Simulation summary

When γ-Bi2O7Sn2 ((001) biaxial strain, ε = +1.5%) is calculated with PET-OMat-S (machine-learned potential), the energy difference ΔE with respect to the unstrained lattice is 5.179 meV atom⁻¹ and the direction-averaged in-plane stress σ_ip (positive for tension) is 3.869 GPa.
When As4Pd3PtSr2 [Cm, No. 8] ((001) biaxial strain, ε = +1.2%) is calculated with PET-MAD-S 1.6 (machine-learned potential), the energy difference ΔE with respect to the unstrained lattice is 2.208 meV atom⁻¹ and the direction-averaged in-plane stress σ_ip (positive for tension) is 1.495 GPa.
When o-HfO2 [Pca21, No. 29] (uniaxially strained by +2.4% along [100], zero transverse strain) is calculated with PET-OMat-S (machine-learned potential), the energy difference ΔE with respect to the unstrained lattice is 6.036 meV atom⁻¹ and the applied uniaxial stress (σ > 0 for tension) is 6.414 GPa.
When 4H-CSi [P63mc, No. 186] ((11-20) biaxial strain, ε = +0.8%) is calculated with PET-OMAD-S (machine-learned potential), the energy difference ΔE with respect to the unstrained lattice is 2.134 meV atom⁻¹ and the direction-averaged in-plane stress σ_ip (positive for tension) is 4.087 GPa.
When wurtzite MgO [P63mc, No. 186] ((10-10) biaxial strain, ε = +1%) is calculated with PET-OMAD-S (machine-learned potential), the energy difference ΔE with respect to the unstrained lattice is 1.030 meV atom⁻¹ and the direction-averaged in-plane stress σ_ip (positive for tension) is 1.426 GPa.
When Al2GaLu4O12Sc [R3, No. 146] (uniaxially strained by +1.2% along [1-100]) is calculated with SevenNet-0 (machine-learned potential), the energy difference ΔE with respect to the unstrained lattice is 1.094 meV atom⁻¹ and the applied uniaxial stress (σ > 0 for tension) is 2.492 GPa.
We ran SevenNet-0 (machine-learned potential) on Cu3Sb4V2 [P63/mmc, No. 194] (uniaxially strained by -0.75% along [1-100]) and found that its energy difference ΔE with respect to the unstrained lattice is 0.308 meV atom⁻¹ and its applied uniaxial stress (σ > 0 for tension) is -0.708 GPa.
When O4TiZr [I-4m2, No. 119] ((001) biaxial strain, ε = +1.6%) is calculated with PET-OMAD-S (machine-learned potential), the energy difference ΔE with respect to the unstrained lattice is 5.435 meV atom⁻¹ and the direction-averaged in-plane stress σ_ip (positive for tension) is 4.301 GPa.
When MoNbW2 [Pmmm, No. 47] ([100]–[001] shear strain: +1.12%) is calculated with PET-OMat-S (machine-learned potential), the energy difference ΔE with respect to the unstrained lattice is 0.498 meV atom⁻¹ and the shearing stress is 0.896 GPa.
When C3PbSi2 [Imm2, No. 44] (uniaxially strained by +2.4% along [010], zero transverse strain) is calculated with DFT (PBE), the energy difference ΔE with respect to the unstrained lattice is 8.063 meV atom⁻¹ and the applied uniaxial stress (σ > 0 for tension) is 8.424 GPa.
When W2MoO9 [Cmmm] (+2% biaxial strain in the (001) plane, other dimensions held) is calculated with PET-MAD-S 1.6 (machine-learned potential), the energy difference ΔE with respect to the unstrained lattice is 15.56 meV atom⁻¹ and the direction-averaged in-plane stress σ_ip (positive for tension) is 8.090 GPa.
When CrB [Cmcm] (+1% uniaxial strain along [010]) is calculated with PET-OMat-S (machine-learned potential), the energy difference ΔE with respect to the unstrained lattice is 1.249 meV atom⁻¹ and the applied uniaxial stress (σ > 0 for tension) is 4.892 GPa.
We ran PET-OMat-S (machine-learned potential) on Nb2CN [P3m1] (+1.2% uniaxial strain along [1-100]) and found that its energy difference ΔE with respect to the unstrained lattice is 0.916 meV atom⁻¹ and its applied uniaxial stress (σ > 0 for tension) is 1.436 GPa.
We ran DFT (PBEsol) on MnPtTe2 [Imm2, No. 44] ((001) plane strained biaxially by +3.6%, remaining dimensions unchanged) (remark: doubtful) and found that its energy difference ΔE with respect to the unstrained lattice is 28.27 meV atom⁻¹.
We ran SevenNet-0+D3(BJ) (machine-learned potential) on monoclinic Ga2O3 (uniaxially strained by +2% along [010]) and found that its energy difference ΔE with respect to the unstrained lattice is 2.877 meV atom⁻¹ and its applied uniaxial stress (σ > 0 for tension) is 4.241 GPa.
When cubic AlCs3F6 [Fm-3m, No. 225] (uniaxially strained by +1% along [110], zero transverse strain) is calculated with DFT (PBEsol), the energy difference ΔE with respect to the unstrained lattice is 0.309 meV atom⁻¹ and the applied uniaxial stress (σ > 0 for tension) is 0.472 GPa.
We ran MACE-MPA-0 (machine-learned potential) on C8TaTi6W [P2/m, No. 10] (uniaxially strained by -2.25% along [010], zero transverse strain) and found that its energy difference ΔE with respect to the unstrained lattice is 9.808 meV atom⁻¹ and its applied uniaxial stress (σ > 0 for tension) is -13.93 GPa.
When C2Ge2PbSi3 [Pm, No. 6] (uniaxially strained by +2% along [001], zero transverse strain) is calculated with SevenNet-0 (machine-learned potential), the energy difference ΔE with respect to the unstrained lattice is 2.689 meV atom⁻¹ and the applied uniaxial stress (σ > 0 for tension) is 2.425 GPa.
When CdZnSSe [R3m] (-0.5% biaxial strain in the (0001) plane) is calculated with DFT (PBEsol), the energy difference ΔE with respect to the unstrained lattice is 0.372 meV atom⁻¹ and the direction-averaged in-plane stress σ_ip (positive for tension) is -0.512 GPa.
When GeSi [P-6m2, No. 187] (uniaxially strained by -2% along [11-20]) is calculated with Tersoff (force field), the energy difference ΔE with respect to the unstrained lattice is 3.870 meV atom⁻¹ and the applied uniaxial stress (σ > 0 for tension) is -2.878 GPa.
When Ge2HfSi2Ti [C2, No. 5] ((001) biaxial strain, ε = +2.4%) is calculated with MACE-MPA-0 (machine-learned potential), the energy difference ΔE with respect to the unstrained lattice is 14.12 meV atom⁻¹ and the direction-averaged in-plane stress σ_ip (positive for tension) is 5.535 GPa.
We ran PET-OMAD-S (machine-learned potential) on AlO4P tridymite [P63mc, No. 186] ((0001) biaxial strain, ε = -2.4%) and found that its energy difference ΔE with respect to the unstrained lattice is 12.79 meV atom⁻¹ and its direction-averaged in-plane stress σ_ip (positive for tension) is -4.831 GPa.
When Ru2CoNiSi8 [Cm] (+2% uniaxial strain along [010]) is calculated with PET-OMat-S (machine-learned potential), the energy difference ΔE with respect to the unstrained lattice is 2.501 meV atom⁻¹ and the applied uniaxial stress (σ > 0 for tension) is 2.901 GPa.
When willemite-II N4Si3 ((001) biaxial strain, ε = +1%) is calculated with PET-OMAD-S (machine-learned potential), the energy difference ΔE with respect to the unstrained lattice is 2.160 meV atom⁻¹ and the direction-averaged in-plane stress σ_ip (positive for tension) is 3.640 GPa.
We ran SevenNet-l3i5+D3(BJ) (machine-learned potential) on Mo4SSe6Te [Pm, No. 6] (uniaxially strained by +4.5% along [010]) and found that its energy difference ΔE with respect to the unstrained lattice is 11.69 meV atom⁻¹ and its applied uniaxial stress (σ > 0 for tension) is 4.012 GPa.
We ran r²SCAN+D4 on Br3Sb [C2/m, No. 12] (uniaxially strained by -2.4% along [100], zero transverse strain) and found that its energy difference ΔE with respect to the unstrained lattice is 1.934 meV atom⁻¹ and its applied uniaxial stress (σ > 0 for tension) is -0.659 GPa.
When cristobalite-type BO4P [I-4, No. 82] ((001) plane strained biaxially by +2.25%, remaining dimensions unchanged) is calculated with DFT (PBEsol), the energy difference ΔE with respect to the unstrained lattice is 3.163 meV atom⁻¹ and the direction-averaged in-plane stress σ_ip (positive for tension) is 2.259 GPa.
When GeSi3 [P-4m2] (+1.2% biaxial strain in the (100) plane) is calculated with DFT (PBE), the energy difference ΔE with respect to the unstrained lattice is 3.516 meV atom⁻¹ and the direction-averaged in-plane stress σ_ip (positive for tension) is 2.187 GPa.
When Co3RuSi4 [R3, No. 146] ((10-10) biaxial strain, ε = +1.5%) is calculated with DFT (PBEsol) (remark: doubtful), the energy difference ΔE with respect to the unstrained lattice is 6.128 meV atom⁻¹.
When PSbSr [P4/nmm, No. 129] ((001) biaxial strain, ε = +1.6%) is calculated with PBE+D3, the energy difference ΔE with respect to the unstrained lattice is 5.427 meV atom⁻¹ and the direction-averaged in-plane stress σ_ip (positive for tension) is 1.751 GPa.
When Ge4SeSnTe4 [Cm, No. 8] ((100) plane strained biaxially by -3%, remaining dimensions unchanged) is calculated with r²SCAN+rVV10 (remark: doubtful), the energy difference ΔE with respect to the unstrained lattice is 14.93 meV atom⁻¹.
We ran DFT (PBE) on CdHgSTe [R3m, No. 160] ((0001) biaxial strain, ε = -1.5%) and found that its energy difference ΔE with respect to the unstrained lattice is 3.108 meV atom⁻¹ and its direction-averaged in-plane stress σ_ip (positive for tension) is -1.074 GPa.